We ran r2SCAN on dissolved Zn in Ta (space group Im-3m) (remark: this method missed its lab check) and found that its equilibrium activation energy of diffusion as an interstitial, from its most stable site is 3.63 eV.
When dissolved Os in Ta2N (space group P-31m) (rich limits set by the pure elements or spontaneous vacancies, ignoring other compounds) is calculated with PBEsol on r²SCAN geometries (remark: not checked against measurements), the equilibrium activation energy of diffusion as an interstitial, from its most stable site (Ta-rich) is 5.70 eV and the equilibrium activation energy of diffusion as an interstitial, from its most stable site (N-rich) is 7.28 eV.